Computed values

cubic lithium aluminide (LiAl) (space group Fd-3m, No. 227), V(Al) defect by PBEsol (remark: not checked against measurements; its lowest form is Li vacancy plus Li on Al's site) → pairing energy (Li vacancy and Li on Al's site, positive if bound) -0.07 eV
alpha-quartz SiO2 (space group P3221), interstitial F next to interstitial H, net spin 1 μB at charge +1 and 0 μB at charge 0, in a metastable form at charge 0 by HISS → configuration coordinate displacement ΔQ for the +1/0 transition 2.27 amu^½ Å, ΔR_max between charge states +1 and 0 0.20 Å
amorphous In-Ga-Zn-O (In:Ga:Zn = 1:1:4), O atom (bonded to 1 Ga and 3 Zn; 3.04 Å from the defect) at an O vacancy (charge 0; the missing O was bonded to 1 Ga and 2 Zn; nearest metals Ga at 1.5 Å, Zn at 1.7 Å, Zn at 1.7 Å, Zn at 3.4 Å and Zn at 3.4 Å) by LAK on r2SCAN geometries (remark: such values missed their lab check; a learned potential made the glass) → ¹⁷O C_Q 2.46 MHz
amorphous Ga-Zn oxide (Ga:Zn = 5:1), O atom (bonded to 2 Ga and 1 Zn; 3.02 Å from the defect) at interstitial H (charge -1; as a hydroxyl; nearest metals Ga at 2.6 Å, Zn at 2.7 Å, Ga at 3.1 Å, Ga at 3.2 Å and Ga at 3.3 Å) by HSE06 on r2SCAN geometries (remark: such values missed their lab check; a learned potential made the glass; metals trap two of the electrons, and in HSE06 such forms are almost never as stable as charge +1; includes a lasting rearrangement of the glass) → ¹⁷O C_Q 4.62 MHz
bismuth-doped germanium (Fd-3m) with a substitutional dopant concentration of 2.0×10²⁰ cm⁻³ (0.463 at.%), periodic dopants in the neutral charge state, undoped r2SCAN lattice vectors, spin-orbit effects omitted, bottom of the conduction band taken at L by r²SCAN (remark: not checked against measurements) → rms electron–defect scattering matrix element of the dopant multiplied by supercell volume Ω, for q = 1.11 Å⁻¹ at 0.03 eV from the conduction band edge 83 eV Å³
substrate-free HfO2 film with a thickness of 6 cation layers, cut parallel to the (001) plane of the polar Pca21 crystal, bare surfaces, in-plane lattice vectors optimized, as-cleaved areas, polar c-axis, faces assigned from the as-cleaved polarization by r2SCAN+rVV10 (remark: not checked against measurements; the film left that phase as it relaxed, and what it became depends on the search; the k-mesh can miss a band edge) → ionisation energy EI on the P+ side 7.91 eV, IP (P⁻ surface) 7.91 eV, χ (P⁺ surface) 3.30 eV, depth of the conduction band minimum below the vacuum level of the negative polar face 3.30 eV, theoretical bandgap (counting any surface states) 4.6 eV
clean Cu(111) surface, reaction [C2H3O2]* + Ta(NMe2)5 → NMe2* + [C2H3O2]Ta(NMe2)4* (Ta(NMe2)5 = pentakis(dimethylamido)tantalum) at a full inhibitor layer of acetic acid (bound by AcOH → C2H3O2* + ½ H2; 6.7 per nm²), less one molecule per cell,, in-plane cell area 1.48 nm², pressure of the gas 10 Pa by transition-state theory on rev-vdW-DF2//r2SCAN+rVV10 (remark: not checked against measurements; a product has no bond to the surface, and might desorb; a surface atom is drawn up, over an unknown barrier; from a constrained structure, not a true saddle; the constraint may raise the top; the product can fall back, so it assumes a further step that takes 1 s; with estimated vibrations) → log10(net TOF / s⁻¹) at 150 °C, without competing reactions -14.9, log10(net TOF / s⁻¹) at 250 °C, without competing reactions -12.4, log10(net TOF / s⁻¹) at 350 °C, without competing reactions -10.7
gas-phase dissociative electron attachment e⁻ + GaMeF2 → GaF2⁻ + CH3 by ωB97M-V//ωB97X-D3(BJ) (remark: not checked against measurements) → thermochemical reaction threshold ΔE(0 K) 0.39 eV
N_Mo defect in a free-standing MoSi2N4 monolayer by r2SCAN+rVV10 (remark: not checked against measurements) → formation energy when neutral (from N2 gas and bcc Mo) 10.26 eV
ligand substitution in aqueous medium ([Sn(OH)4(H2O)2] + C6H8O7 ⇄ [Sn(C6H6O7)(OH)2(H2O)2] + 2 H2O), ligand, in any protonation state: citrate by ωB97M-V/SMD//B3LYP-D4 with no outer waters (remark: not checked against measurements, and ωB97M-V/SMD's mean absolute error on binding constants is 8.1 log units) → base-10 logarithm of the equilibrium constant at 25 °C 7.6, standard-state reaction Gibbs free energy (25 °C) -43.7 kJ/mol
InGaZnO4 (amorphous, low density, 4.75 g/cm³), Zn atom (bonded to 4 O at 1.89 to 2.19 Å), defect-free, melt-quenched sample 3 by LAK on r2SCAN geometries (remark: such values missed their lab check; a learned potential made the glass) → ⁶⁷Zn quadrupolar coupling constant C_Q 38.9 MHz
β-silicon nitride (space group P63/m, No. 176), Ir(i) defect, total magnetization (μB): 1 for q = +2, 2 for q = +1 by DD-r2SCAN → (+2/+1) charge transition level above the VBM 1.88 eV, (+2/+1) charge transition level below the CBM 5.07 eV